monoclinic (P21/c) HfO2 with Mg on 6.25% of the cation sites and compensating vacancies on 3.12% of the O sites, clamped to the polar phase's (111) plane at +2% biaxial strain, in its own lowest orientation, one quasi-random Hf30Mg2O62 cell by HSE06 on r²SCAN+rVV10 geometries (remark: not checked against measurements) => theoretical band gap E_g (counting any defect levels) 5.42 eV
gaseous Ru(CO)4(N2), name: tetracarbonyl(dinitrogen)ruthenium by ωB97M-V//ωB97X-D3(BJ) (remark: not checked against measurements; far from the other functionals) => adiabatic ionization energy (AIE) 7.10 eV
interstitial H near the Si4O5N2/Si(001) interface, 8.2 Å into the Si from interface 2, bonded to 2 Si at charge +1, bonded to 1 Si at charge -1 by TASK (remark: one site in one model; the same calculation in HSE06 missed its lab check) => (+1/-1) charge transition level above the Si VBM 0.65 eV
HfF4 (bulk) in C2/c, etch reaction HfF4(s) + 4 HI(g) → HfI4(g) + 4 HF(g) by r²SCAN+rVV10 => energy of the overall reaction per atom removed 4.03 eV
reaction Mo(HN(CH3)2)N* → MoN* + HN(CH3)2* on Mo/N-terminated β-Mo2N(001) by rev-vdW-DF2 (remark: this method missed its lab check; the program warned about an electronic state) => forward barrier E_a,fwd, referenced to the adsorbed reactant 1.14 eV
surface reaction SiHCl3_ads → SiCl3_ads + H_ads on single-crystal Mo(110) by rev-vdW-DF2 (remark: this method missed its lab check; it probably has a faster way to split; the saddle is mainly another motion than the bond's breaking) => forward barrier E_a,fwd, referenced to the adsorbed reactant 0.14 eV, E_TS − E(gas-phase reactant) -0.48 eV
clean Pd(111), reaction MoO2Cl2 → MoO2Cl* + Cl* (dissociative adsorption), 1.05 nm² cell by RPBE//r²SCAN+rVV10 (remark: not checked against measurements; its electronic state is in doubt) => binding energy before reaction (negative if bound) 0.32 eV, energy of the product relative to the separated reactants -0.01 eV, ΔE_rxn from the separated reactants to the product, at the most favourable site found -0.14 eV
Si2W in #139, C11b structure, in compression along [001], other stresses relaxed by DFT (PBEsol) => compressive load per unit instantaneous area at 0.8% axial shortening 4.38 GPa, compressive load per unit instantaneous area at 2% axial shortening 11.5 GPa, compressive load per unit instantaneous area at 4% axial shortening 25.0 GPa, compressive load per unit instantaneous area at 6% axial shortening 40.7 GPa, compressive load per unit instantaneous area at 8% axial shortening 58.9 GPa, compressive load per unit instantaneous area at 10% axial shortening 79.8 GPa